Computed values

osmium (space group P63/mmc), under (0001)[2-1-10] shear, all other stress components relaxed
functional: DFT (r2SCAN)
remark: past the first instability in r2SCAN
smallest osmium–osmium separation at maximum stress between atoms that were neighbours at zero strain: 2.58 Å
max. Os-Os interatomic distance at max. stress (zero-strain neighbor list): 2.92 Å